Computed values

NO on unpassivated GaN(10-10), 1.01 intact molecules per nm²; r²SCAN+rVV10; shortest O_ads–Ga_surf bond distance 1.89 Å; shortest N–N adsorbate–surface bond 1.44 Å; maximum change in N–O bond length upon adsorption 0.216 Å